Simulation summary

r2SCAN ΔSCF on r2SCAN+rVV10 geometries predicts that an F atom (bonded to 3 Cu of the surface; one of 2 alike) of reacted NF3 (split into FN (on Cu) and 2 × F (on Cu)) on pristine Cu(111) (at a coverage of 1.14/nm²) (remark: not checked against measurements; other products may be lower) has a core-level F 1s binding-energy shift (relative to F bonded to N in gaseous NF3, after adding the adsorbate-free surface's work function) of -6.96 eV, an initial-state part of the F 1s shift (relative to F bonded to N in gaseous NF3, after adding the adsorbate-free surface's work function) of -3.04 eV and a final-state (screening) part of the F 1s shift (relative to F bonded to N in gaseous NF3, after adding the adsorbate-free surface's work function) of -3.92 eV.

HSE06 ΔSCF on r2SCAN geometries gives the H<sub>i</sub>–F<sub>O</sub> complex in monoclinic HfO<sub>2</sub> (charge 0, on the O site with 3 Hf at 2.04 to 2.14 Å, atom: F with 3 Hf at 2.15 to 2.28 Å and 5 O at 2.52 to 2.64 Å, part of the defect) (remark: such values missed their lab check, which had only other elements) a core-level F 1s binding-energy shift (relative to F on O's site at charge +1) of -0.62 eV.

r2SCAN ΔSCF predicts that the F<sub>O</sub>–As<sub>Si</sub> complex in α-quartz SiO<sub>2</sub> (charge 0, atom: F with 1 Si at 1.58 Å, part of the defect) (remark: such values missed their lab check, which had only other elements) has a core-level F 1s binding-energy shift (relative to F on O's site at charge +1) of -4.22 eV, an initial-state part of the F 1s shift (relative to F on O's site at charge +1) of -4.42 eV and a final-state (screening) part of the F 1s shift (relative to F on O's site at charge +1) of 0.20 eV.

r2SCAN ΔSCF on r2SCAN+rVV10 geometries predicts that an F atom (bonded to Si, and to Ti of the surface; one of 4 alike) of intact adsorbed SiF4 on clean (100) surface of TiN (at a coverage of 0.86/nm²) (remark: not checked against measurements) has a core-level F 1s binding-energy shift (relative to F bonded to Si in gaseous SiF4, after adding the adsorbate-free surface's work function) of -4.69 eV, an initial-state part of the F 1s shift (relative to F bonded to Si in gaseous SiF4, after adding the adsorbate-free surface's work function) of -1.69 eV and a final-state (screening) part of the F 1s shift (relative to F bonded to Si in gaseous SiF4, after adding the adsorbate-free surface's work function) of -3.00 eV.